Calculated properties

formula; case; functional; remark; result
Al on Ta's site in amorphous TaB2; mean over sites; PBEsol on r2SCAN geometries; "not checked against measurements; a learned potential made the glass; sites were chosen for an easy hop of the host's atom"; "binding energy of the solute–V_Ta pair at neighbouring sites (positive = bound) 0.11 eV; Em into a neighbouring V_Ta 0.61 eV; difference in vacancy-mediated diffusion activation energy from Ta self-diffusion, taken as barrier difference less vacancy binding energy -1.41 eV"
amorphous Ta50Si20N30 with one Ta atom replaced by Mg; arithmetic mean over sites; r2SCAN meta-GGA; "not checked against measurements; a learned potential made the glass; sites were chosen for an easy hop of the host's atom"; "binding energy of the solute–V_Ta pair at neighbouring sites (positive = bound) 0.41 eV; Em into a neighbouring V_Ta 0.41 eV; difference in vacancy-mediated diffusion activation energy from Ta self-diffusion, taken as barrier difference less vacancy binding energy -1.71 eV"
Si on Ta's site in amorphous Ta50Si20N30; mean over sites; PBEsol on r2SCAN geometries; "not checked against measurements; a learned potential made the glass; some hops differ from the host atom's; only 2 sites gave a value; sites were chosen for an easy hop of the host's atom"; binding energy of the solute–V_Ta pair at neighbouring sites (positive = bound) 0.17 eV
amorphous Ta75Si25 with one Ta atom replaced by Au; arithmetic mean over sites; r2SCAN meta-GGA; "not checked against measurements; a learned potential made the glass; sites were chosen for an easy hop of the host's atom"; "binding energy of the solute–V_Ta pair at neighbouring sites (positive = bound) 0.37 eV; Em into a neighbouring V_Ta 0.55 eV; difference in vacancy-mediated diffusion activation energy from Ta self-diffusion, taken as barrier difference less vacancy binding energy -0.30 eV"
amorphous Ta36Si14N50 with one Ta atom replaced by In; arithmetic mean over sites; PBEsol on r2SCAN geometries; "not checked against measurements; a learned potential made the glass; some hops differ from the host atom's; only 1 site gave a value; sites were chosen for an easy hop of the host's atom"; binding energy of the solute–V_Ta pair at neighbouring sites (positive = bound) 1.05 eV
Rh on Ta's site in amorphous Ta40W35Si25; mean over sites; r2SCAN meta-GGA; "not checked against measurements; a learned potential made the glass; only 2 sites gave a value; sites were chosen for an easy hop of the host's atom"; "binding energy of the solute–V_Ta pair at neighbouring sites (positive = bound) -0.04 eV; Em into a neighbouring V_Ta 0.84 eV; difference in vacancy-mediated diffusion activation energy from Ta self-diffusion, taken as barrier difference less vacancy binding energy -0.06 eV"
amorphous TaN with one Ta atom replaced by B; arithmetic mean over sites; RPBE on r2SCAN geometries; "not checked against measurements; a learned potential made the glass; some hops differ from the host atom's; some hops don't start from their lowest state; sites were chosen for an easy hop of the host's atom"; "binding energy of the solute–V_Ta pair at neighbouring sites (positive = bound) 0.67 eV; difference in vacancy-mediated diffusion activation energy from Ta self-diffusion, taken as barrier difference less vacancy binding energy -0.58 eV"
amorphous Ru50Ta50 with one Ta atom replaced by Sn; arithmetic mean over sites; PBEsol on r2SCAN geometries; "not checked against measurements; a learned potential made the glass; only 2 sites gave a value; sites were chosen for an easy hop of the host's atom"; "binding energy of the solute–V_Ta pair at neighbouring sites (positive = bound) 0.22 eV; Em into a neighbouring V_Ta 0.20 eV"
amorphous Ru37Ta37N26 with one Ta atom replaced by Ru; arithmetic mean over sites; r2SCAN meta-GGA; "not checked against measurements; a learned potential made the glass; only 2 sites gave a value; sites were chosen for an easy hop of the host's atom"; "binding energy of the solute–V_Ta pair at neighbouring sites (positive = bound) -0.15 eV; Em into a neighbouring V_Ta 0.96 eV; difference in vacancy-mediated diffusion activation energy from Ta self-diffusion, taken as barrier difference less vacancy binding energy -0.39 eV"
amorphous Ta4N5 with one Ta atom replaced by Ge; arithmetic mean over sites; RPBE on r2SCAN geometries; "not checked against measurements; a learned potential made the glass; sites were chosen for an easy hop of the host's atom"; "binding energy of the solute–V_Ta pair at neighbouring sites (positive = bound) 0.05 eV; Em into a neighbouring V_Ta 0.85 eV; difference in vacancy-mediated diffusion activation energy from Ta self-diffusion, taken as barrier difference less vacancy binding energy -0.34 eV"
amorphous Ta50N32O18 with one Ta atom replaced by Mg; arithmetic mean over sites; r2SCAN meta-GGA; "not checked against measurements; a learned potential made the glass; sites were chosen for an easy hop of the host's atom"; binding energy of the solute–V_Ta pair at neighbouring sites (positive = bound) 0.25 eV
Ru on Ta's site in amorphous Ta4N; mean over sites; PBEsol on r2SCAN geometries; "not checked against measurements; a learned potential made the glass; some hops differ from the host atom's; sites were chosen for an easy hop of the host's atom"; "binding energy of the solute–V_Ta pair at neighbouring sites (positive = bound) -0.25 eV; difference in vacancy-mediated diffusion activation energy from Ta self-diffusion, taken as barrier difference less vacancy binding energy 0.85 eV"